Simulation summary

| Formula | Space group | experiment | Theory | Remark | E_form [eV per atom] |
|---|---|---|---|---|---|
| ScMn5Sn2C2 | I4/mmm, No. 139 | - | LDA | doubtful: it includes the strain energy of another functional's geometry | 0.08 |
| Hg5Zn3SSe7 | R3m | - | PBEsol | - | -0.34 |
| InBNP | P3m1, No. 156 | - | PBE+D3 | - | -0.20 |
| Sc3In2N5 | I4/mmm | - | PBE | - | -0.98 |
| ZrGe (zirconium monogermanide) | Cmcm, No. 63 | - | PBEsol | - | -0.61 |
| alpha-molybdenum diboride | P6/mmm, No. 191 | formation enthalpy -96.2 kJ/mol (hexagonal, 298 K) | SCAN | doubtful: it includes the strain energy of another functional's geometry | -0.23 |
| CrNiF4 | Cmmm | - | LAK | not the ground state; doubtful: it includes the strain energy of another functional's geometry | -2.56 |
| ordered Ge2.5Si1.5C | Cm, No. 8 | - | r2SCAN | - | 0.35 |